monoclinic HfO2 (P21/c), Mg on Hf's site, charge -1, spin 1/2, about C1 symmetry, nucleus: Hf with 7 O at 2.04 to 2.23 Å, 2.23 Å from the atom with the most spin; PBEsol on HSE06 geometries (remark: this charge is never the stable one; the isotropic part lacks core polarization); A_iso(¹⁷⁷Hf): -13.1 MHz; b(¹⁷⁷Hf) in A∥ = a + 2b: -0.45 MHz
HZO (HfZrO4) (Pc, No. 7), Ti_Hf, polar orthorhombic phase, Hf and Zr in alternate (001) planes, charge -2, spin 1, about C1 symmetry, nucleus: Hf with 7 O at 2.06 to 2.23 Å, 3.46 Å from the atom with the most spin; r2SCAN on HSE06 geometries (remark: hardly checked against measurements for such a metal; the isotropic part lacks core polarization); A_iso(¹⁷⁷Hf): 3.88 MHz; b(¹⁷⁷Hf) in A∥ = a + 2b: -0.18 MHz
hafnium silicate (HfSiO4) (I41/amd, No. 141), Al_Si, charge 0, spin 1/2, about Cs symmetry, nucleus: Hf with 8 O at 2.05 to 2.29 Å, 2.2 Å from the atom with the most spin; DD-PBE0 on HSE06 geometries (remark: a lower, rearranged state exists; the isotropic part lacks core polarization); A_iso(¹⁷⁷Hf): -14.5 MHz; b(¹⁷⁷Hf) in A∥ = a + 2b: -0.86 MHz